Computed values

Compound & Space group & experiment & Theory & Remark & ΔH$_{f}$ [eV atom⁻¹] \\
\hline
GeSSe & P3m1 & - & PBE+D3(BJ) & - & -0.25 \\
2H-S$_{2}$Sn & P-3m1 & formation enthalpy = -153.6 kJ/mol (hexagonal, 298.15 K) & PBEsol+D3(BJ) & doubtful: it includes the strain energy of another functional's geometry & -0.58 \\
Ni$_{2}$PtRu$_{3}$Si$_{3}$ & Amm2 & - & MACE-MPA-0 (machine-learned potential) & - & -0.50 \\
MoNTi & I-4m2 & - & DFT-PBE & - & -0.82 \\
B1 NSc & - & formation enthalpy = -284.5 kJ/mol (single crystal, 298 K) & DFT-PBE & - & -1.92 \\
CdSnTe$_{3}$ & R3m & - & PET-OMat-S (machine-learned potential) & - & -0.19 \\
HfSiO4 & I41/amd & formation enthalpy = -2050.6 kJ/mol (hafnon (zircon structure), 298 K, drop solution calorimetry) & AM05 & doubtful: it includes the strain energy of another functional's geometry & -3.18 \\
B$_{6}$La & Pm-3m & formation enthalpy = -400.4 kJ/mol, or -0.5928 eV/atom (298 K, solution calorimetry in Pt) & DFT-PBEsol & - & -0.56 \\
CaZn$_{5}$ & P6/mmm & formation enthalpy = -138.1 kJ/mol (ξ) & DFT (LDA) & doubtful: it includes the strain energy of another functional's geometry & -0.24 \\
β′-AgCd & - & formation enthalpy = -10.9 kJ/mol (298 K) & SevenNet-0 (machine-learned potential) & - & -0.05 \\
ordered In$_{0.5}$Ga$_{0.5}$Se$_{0.5}$Te$_{0.5}$ & C2 & - & DFT-PBE & - & -0.35 \\
ordered Cd$_{0.75}$Zn$_{0.25}$Te$_{0.25}$Se$_{0.75}$ & Amm2 & - & DFT-PBEsol & - & -0.52 \\